First-principles data

formula	symmetry	system	theory	remark	result
TaMn2P2	No. 139	on the lattice of ZrMn2P2	BLYP	-	density of states within about 0.2 eV of the Fermi energy 1.061 states/eV per atom
Pt2CoNiAl6	Pm	+1.5% biaxial strain in the (001) plane	r2SCAN-L	-	density of states within about 0.2 eV of the Fermi energy 0.320 states/eV per atom
CrPd3	I4/mmm	at 10 GPa	GGA-PBEsol	-	density of states within about 0.2 eV of the Fermi energy 1.175 states/eV per atom; spin polarization P close to the Fermi level 57.51 %; largest on-site spin moment 2.467 Bohr magnetons
PdPtCu2O4	No. 10	-3% uniaxial strain along [001], other dimensions held	GGA-PBEsol	-	density of states within about 0.2 eV of the Fermi energy 0.703 states/eV per atom; axial stress under uniaxial loading (tensile positive) -16.36 GPa
Ti4Ni2Si3Ge	No. 38	on the lattice of Ti4Pd2Si3Ge	N12	-	density of states within about 0.2 eV of the Fermi energy 0.597 states/eV per atom
MgCdCo2Ni2In2	No. 115	-	r²SCAN	-	density of states within about 0.2 eV of the Fermi energy 0.502 states/eV per atom; spin polarization P close to the Fermi level -24.11 %; largest on-site spin moment 1.556 Bohr magnetons
Ga3Se2S	No. 71	-	r²SCAN	-	density of states within about 0.2 eV of the Fermi energy 0.378 states/eV per atom
Li3PdGa2Al3	No. 189	-	DFT-LDA	doubtful	density of states within about 0.2 eV of the Fermi energy 0.283 states/eV per atom
Zr2S2SeTe	Cm	at 1 GPa	mBEEF	-	density of states within about 0.2 eV of the Fermi energy 0.077 states/eV per atom
Sc3HfCo4	No. 47	-	r²SCAN	-	density of states within about 0.2 eV of the Fermi energy 0.342 states/eV per atom; spin polarization P close to the Fermi level 41.85 %; largest on-site spin moment 1.044 Bohr magnetons
CoPd2Zn	No. 99	-	BLYP	-	density of states within about 0.2 eV of the Fermi energy 0.785 states/eV per atom; average vF 3.113 10⁵ m/s; spin polarization P close to the Fermi level -52.52 %; largest on-site spin moment 1.541 Bohr magnetons
Ba2IrO4	No. 139	+1.6% biaxial strain in the (100) plane, other dimensions held	GGA-PBEsol	-	density of states within about 0.2 eV of the Fermi energy 0.533 states/eV per atom; strain-induced change in total energy 6.410 meV per atom; mean in-plane stress (negative in compression) 4.008 GPa
Mg4MnPd5	P4/mmm	-	GGA-PBEsol	not the ground state; doubtful	density of states within about 0.2 eV of the Fermi energy 0.312 states/eV per atom
Pd2AgGe	No. 123	on the lattice of Pd2AgSn	HSE	-	density of states within about 0.2 eV of the Fermi energy 0.452 states/eV per atom; average vF 6.621 10⁵ m/s
CdRhF6	No. 148	-	GGA-PBEsol	-	density of states within about 0.2 eV of the Fermi energy 0.843 states/eV per atom; spin polarization P close to the Fermi level -97.14 %; largest on-site spin moment 0.524 Bohr magnetons
MoMnFeZn	No. 216	-3% biaxial strain in the (001) plane	MS2	doubtful	density of states within about 0.2 eV of the Fermi energy 0.680 states/eV per atom; average vF 2.088 10⁵ m/s; spin polarization P close to the Fermi level -8.49 %; largest on-site spin moment 3.044 Bohr magnetons; strain-induced change in total energy 1.612 meV per atom; mean in-plane stress (negative in compression) 0.331 GPa